Calculated properties

titanium silicide (TiSi) (Pnma, orthorhombic), vacancy-assisted Ga migration, substituting for Si, with an Si vacancy partner, cell setting b < c < a; r2SCAN (remark: not checked against measurements; activation energies built on it missed their lab check); migration energy along [100] 2.98 eV; upper bound on the 3D migration barrier 3.09 eV; highest saddle-point energy for solute jumps, relative to the most stable solute–vacancy pair 2.88 eV
diffusion of the pair of substitutional Ti and a vacancy on Al sites along the Σ11 (113)[1-10] symmetric tilt grain boundary in L12 Al3Sc; PBEsol (remark: not checked against measurements; not relaxed in its magnetic state; a lower path may exist); migration energy along [1-10] 0.96 eV; migration energy along [33-2] 1.40 eV; minimum migration barrier over directions, relative to the bulk value -0.13 eV; migration barrier in the easiest direction minus the bulk's, plus the segregation energy -0.41 eV
Sc-Al compound ScAl (Pm-3m, cubic), vacancy-assisted Fe migration, substitutional on the Sc site, paired with V_Sc; RPBE on r2SCAN geometries (remark: not checked against measurements; activation energies built on it missed their lab check); E$_{m}$ (3D) 1.27 eV; highest saddle-point energy for solute jumps, relative to the most stable solute–vacancy pair 1.27 eV
Nb-Al compound NbAl$_{3}$ (I4/mmm, tetragonal), vacancy-assisted Y migration, substitutional on the Al site, paired with V_Al; optB86b-vdW on r2SCAN geometries (remark: not checked against measurements; activation energies built on it missed their lab check); migration barrier within the (001) plane 1.61 eV; upper bound on the 3D migration barrier 2.22 eV; highest saddle-point energy for solute jumps, relative to the most stable solute–vacancy pair 1.61 eV